DFT results

WMo2Ru3 (#187) / PBEsol / formation energy from the elements: 0.08 eV per atom
C7H7ClN2O (P-1) / rVV10 / formation energy from the elements: -0.29 eV per atom
Pt4Si5 (#139) / PBEsol / formation energy from the elements: -0.11 eV per atom
TeSO4 (#15) / r²SCAN+D3(BJ) / formation energy from the elements: -1.09 eV per atom
YPdAu4 (#160) / r2SCAN / formation energy from the elements: -0.57 eV per atom
aluminum monoxycarbide (#166) / r²SCAN+rVV10 (remark: doubtful: it includes the strain energy of another functional's geometry) / formation energy from the elements: -1.51 eV per atom
BeZn4S3Se2 (#160) / r2SCAN / formation energy from the elements: -0.93 eV per atom
NaVCoP2 (I-4m2) / r2SCAN (remark: doubtful) / formation energy from the elements: -0.58 eV per atom
ZrGe2SiO8 (#65) / MACE-MPA-0 (machine-learned potential) / formation energy from the elements: -2.36 eV per atom
Zn2HgS2Te (#8) / PBEsol / formation energy from the elements: -0.47 eV per atom
K2TeI2Br2 (#38) / r2SCAN / formation energy from the elements: -1.25 eV per atom
HfTi3Si2Ge2 (Pm) / rev-vdW-DF2 / formation energy from the elements: -0.67 eV per atom
Ge2H7N3O2 (#2) / rVV10 / formation energy from the elements: -0.10 eV per atom
Sb3Se4 (#176) / SG4 / formation energy from the elements: -0.10 eV per atom
Sr5Ga5Pb (#187) / PBEsol / formation energy from the elements: -0.50 eV per atom
Ni3Tl2SeS (R3m) / LDA (remark: doubtful: it includes the strain energy of another functional's geometry) / formation energy from the elements: -0.32 eV per atom